Calculated properties

PBEsol predicts that a (11-20)-oriented surface of wurtzite InN (5.3 Å film) has an ionization potential (IP) of 5.28 eV. r²SCAN+rVV10 gives a neutral vacancy on the Na sublattice in rhombohedral NaCrSe2 in R-3m, No. 166 (28-atom cell) (remark: doubtful: the moment doesn't fit the electron count, so bands are partly filled on this k-mesh) a net μ_spin per cell of 20.15 μB and a highest spin magnetic moment among all atomic sites of 3.134 μB. optB88-vdW gives a (110)-oriented surface of tetragonal MoGeSi in I4mm, No. 107 (9.3 Å film) a density of electronic states g(E) within roughly 0.2 eV on either side of the Fermi level of 0.561 states/eV per atom. SevenNet-l3i5 (machine-learned potential) gives a neutral vacancy on the C sublattice (next to 2 Nb and 4 Ta) in orthorhombic TaNbCN in Pmm2, No. 25 (32-atom cell, from the pure elements) a defect formation energy of 1.10 eV. Stillinger-Weber (force field) gives CdHgZnS3 in P3m1 an isotropic shear modulus μ (Hill approximation) of 32.73 GPa, a Young's modulus E in the Hill approximation of 86.00 GPa, a C11 of 127.5 GPa, a C12 of 53.31 GPa, a C13 of 50.87 GPa and a C33 of 127.8 GPa. LDA predicts that orthorhombic TaNb4N5 in Amm2, No. 38 has a density of electronic states g(E) within roughly 0.4 eV on either side of the Fermi level of 0.147 states/eV per atom. PET-MAD-S 1.6 (machine-learned potential) predicts that CuZnS2 in P3m1 has a bulk modulus of 81 GPa. HSE06@PBE predicts that tetragonal KO4Br in I41/a, No. 88 has a calculated minimum direct band gap of 5.194 eV. LDA gives rhombohedral PdBr2 in R-3m, No. 166 a density of electronic states g(E) within roughly 0.2 eV on either side of the Fermi level of 1.600 states/eV per atom and a mean Fermi velocity ⟨vF⟩ of 2.385 10⁵ m/s. optB86b-vdW gives monoclinic ZrTiAs2Br2 in P2/m, No. 10 (remark: doubtful: it includes the strain energy of another functional's geometry) an E_form of -0.91 eV/atom. PBE predicts that tetragonal Ga2BiSb in P4mm, No. 99 has a density of 7.279 g/cm^3, a mean NN distance of 2.880 Å, an average distance between Bi and its 4 nearest neighbours of 2.934 Å and an average distance between Sb and its 4 nearest neighbours of 2.862 Å. SevenNet-0 (machine-learned potential) predicts that orthorhombic MnCo2Ni in Pmm2, No. 25 (remark: without LO-TO splitting) has a highest Γ-point phonon frequency of 260 1/cm. r2SCAN predicts that a neutral Si vacancy in SiSn in F-43m (32-atom cell) (remark: doubtful: the moment doesn't fit the electron count, so bands are partly filled on this k-mesh) has a net μ_spin per cell of 0.667 μB and a highest spin magnetic moment among all atomic sites of 0.064 μB. MACE-MPA-0 (machine-learned potential) gives tetragonal GaBAs2 in P-4m2, No. 115 an average volume per atom of 18.5 Å³ per atom. PBE predicts that a (0001)-oriented surface of hexagonal Co3Si in P63/mmc, No. 194 (7.8 Å film) has a density of electronic states g(E) within roughly 0.2 eV on either side of the Fermi level of 1.606 states/eV per atom. HSE06@PBE gives tetragonal Pb2AlNbO6 in P4/mmm, No. 123 a calculated VBM–CBM gap of 2.39 eV. r2SCAN gives a neutral vacancy on the Al sublattice in tetragonal TiAgAl2 in P4/mmm, No. 123 (32-atom cell, from the pure elements) a defect formation energy of 1.75 eV. vdW-DF gives monoclinic Cd6Te4SSe in Cm, No. 8 an average volume per atom of 35.7 Å³ per atom. rev-vdW-DF2 gives orthorhombic Ge4Se3Te in Cmc21, No. 36 an E_form of -0.19 eV/atom. r2SCAN predicts that a neutral Te vacancy in wurtzite MgTe in P63mc (36-atom cell) has a calculated largest eigenvalue gap in the neighborhood of the Fermi level of 1.855 eV and a calculated energy of the lowest unoccupied state relative to the highest occupied state of 1.855 eV. When undoped MgTe (β, wurtzite, P63mc) is measured, the band gap is 3.49 eV (direct). PBEsol gives PrCuAl3 in I4mm an average volume per atom of 18.5 Å³ per atom. PBEsol gives neutral interstitial C in rhombohedral TiHfCN in R-3m, No. 166 (32-atom cell) a density of electronic states g(E) within roughly 0.4 eV on either side of the Fermi level of 0.311 states/eV per atom. PBE gives a Cd-on-Ga substitution in tetragonal GaBi in P4/nmm, No. 129 (12.5% Cd) a density of electronic states g(E) within roughly 0.4 eV on either side of the Fermi level of 0.404 states/eV per atom. PET-OMat-S (machine-learned potential) predicts that cubic Cd4Te3S in P-43m, No. 215 has a bulk modulus of 38 GPa. LDA gives a (010)-oriented surface of orthorhombic CoNiGe2 in Pmn21, No. 31 (10.7 Å film) (remark: doubtful: it includes the strain energy of another functional's geometry) a surface formation energy of 2.65 J m⁻². PET-OMat-S (machine-learned potential) predicts that a (11-20)-oriented surface of rhombohedral Al2AsSb in R3m, No. 160 (8.5 Å film) has a surface formation energy of 0.55 J m⁻². PBEsol gives cubic Cs4CdPb3Br12 in Im-3m, No. 229 (remark: doubtful) a hole eff. mass (directional harmonic avg.) of 0.294 m_0. PBEsol predicts that orthorhombic VTaO4 in Cmmm, No. 65 has a total magnetic moment per atom of 0.33 μB/atom. PBE gives a (010)-oriented surface of orthorhombic PtCuSn2 in Pnnm, No. 58 (14.1 Å film) a density of electronic states g(E) within roughly 0.2 eV on either side of the Fermi level of 0.495 states/eV per atom. PBE gives a Ga-on-Zn substitution in monoclinic Mg2CdZnO4 in Pm, No. 6 (1 in 4) a lattice parameter a of 5.400 Å, a b-axis lattice constant of 3.355 Å, a lattice parameter c of 5.924 Å, an average distance from the impurity site to the 4 nearest atoms of 1.900 Å and a relative variation of the volume per atom of 0.406 %. MACE-MPA-0 (machine-learned potential) predicts that rhombohedral ScInAlGaO6 in R3, No. 146 has an isotropic shear modulus μ (Hill approximation) of 83.10 GPa, a Young's modulus E in the Hill approximation of 216.5 GPa, a C11 of 314.5 GPa, a C12 of 142.7 GPa, a C13 of 111.0 GPa and a C33 of 293.1 GPa. PBEsol predicts that monoclinic PtPdSi2 in P21/m, No. 11 has a lattice parameter a of 5.545 Å, a b-axis lattice constant of 3.550 Å and a lattice parameter c of 5.985 Å.